Simulation summary

crystal, symmetry, functional, result
Ti-Pd-Au compound TiPd₆Au₂, "C2/m, #12", DFT-r2SCAN, resistivity–mean free path product along the worst axis 23.0 ×10⁻¹⁶ Ω m²
Sm-Zn-Al compound SmZn₂Al₂, "I4/mmm, #139", DFT-r2SCAN, resistivity–mean free path product along the worst axis 23.7 ×10⁻¹⁶ Ω m²
Sc-Nb-Mn compound ScNbMn₄, "R3m, #160", DFT-r2SCAN, resistivity–mean free path product along the worst axis 16.9 ×10⁻¹⁶ Ω m²; spin polarisation of the current 49 %
Ca-Au-In compound Ca₆Au₂In, "Immm, #71", DFT-r2SCAN, resistivity–mean free path product along the worst axis 51.0 ×10⁻¹⁶ Ω m²; spin polarisation of the current 2 %
Zr-Cu-Al compound Zr₃Cu₂Al, "P4/mmm, #123", DFT-r2SCAN, resistivity–mean free path product along the worst axis 24.4 ×10⁻¹⁶ Ω m²
europium rhodium boride Eu₂Rh₅B₄, "Fmmm, #69", DFT-r2SCAN, resistivity–mean free path product along the worst axis 29.0 ×10⁻¹⁶ Ω m²; spin polarisation of the current -10 %
ScPd3, P63/mmc, DFT-r2SCAN, resistivity–mean free path product along the worst axis 26.5 ×10⁻¹⁶ Ω m²
Eu-Ag-Bi compound EuAgBi, "P6₃/mmc, #194", r2SCAN+rVV10, resistivity–mean free path product along the worst axis 127 ×10⁻¹⁶ Ω m²; spin polarisation of the current 96 %
Ni4Ge3Si, P21/m, DFT-r2SCAN, resistivity–mean free path product along the worst axis 17.7 ×10⁻¹⁶ Ω m²
Sc-Pt-Ag compound Sc₂Pt₉Ag, "P4/mmm, #123", DFT-r2SCAN, resistivity–mean free path product along the worst axis 13.6 ×10⁻¹⁶ Ω m²
Zr₈C₃O₂, "C2/m, #12", DFT-r2SCAN, resistivity–mean free path product along the worst axis 39.2 ×10⁻¹⁶ Ω m²
BaCu2AlSe4, I222, r2SCAN+rVV10, resistivity–mean free path product along the worst axis 57.4 ×10⁻¹⁶ Ω m²
HfZr₂NiCu₂Al₃, "Amm2, #38", DFT-r2SCAN, resistivity–mean free path product along the worst axis 57.9 ×10⁻¹⁶ Ω m²
Sr-Zn-Sn compound Sr₃Zn₄Sn₂, "C2/m, #12", DFT-r2SCAN, resistivity–mean free path product along the worst axis 52.9 ×10⁻¹⁶ Ω m²
Nb-Mn-In compound Nb₃Mn₈In, "Cm, #8", DFT-r2SCAN, resistivity–mean free path product along the worst axis 63.5 ×10⁻¹⁶ Ω m²
BaZnGa, Cmce, DFT-r2SCAN, resistivity–mean free path product along the worst axis 51.2 ×10⁻¹⁶ Ω m²